Within hybrid DFT (HSE06), Ac(HF₂)₃ (Pm-3, No. 200) is found to have a static relative permittivity of 22.2.
Ti₂O₃(C₂O₄) (P-1, No. 2) was studied in r2SCAN+D4, where its static relative permittivity equals 23.3.
Within DFT (r2SCAN), CdBeSi₂O₆ (C222, No. 21) is found to have a static relative permittivity of 6.4.
stannite Cu₂ZnSiTe₄ was studied in r2SCAN+rVV10, where its static relative permittivity equals 12.7.
Within r2SCAN+rVV10, TlBiGe₂Se₆ (P1, No. 1) is found to have a static relative permittivity of 17.8.
Within DFT-PBEsol, K₂Pd₃O₄ (R-3m, No. 166) is found to have a static relative permittivity of 17.2.
RbInO₂ (R-3m, No. 166) was studied in DFT (r2SCAN), where its static relative permittivity equals 10.6.
RbSc(SO₄)₂ (P-3, No. 147) was studied in DFT (r2SCAN), where its static relative permittivity equals 7.1.
high-temperature monoclinic BiPO₄ was studied in r2SCAN+D4, where its static relative permittivity equals 22.3.
Within DFT (r2SCAN), Ba₂PdTiO₆ (Fm-3m, No. 225) is found to have a static relative permittivity of 110.9.
rhombohedral LiNbO₃ (R3c, No. 161) was studied in hybrid DFT (HSE06), where its static relative permittivity equals 35.2. As measured, it has a static permittivity of 28 (single crystal, along polar axis).
NaSnBr₃ (P6₃, No. 173) was studied in r2SCAN+rVV10, where its static relative permittivity equals 17.6.